Calculated properties

With r2SCAN, we obtain for V4NiB4H (Imm2) a bulk modulus B of 268 GPa.

With r2SCAN, we obtain for La6MgIn (Fm-3m) a bulk modulus B of 35 GPa.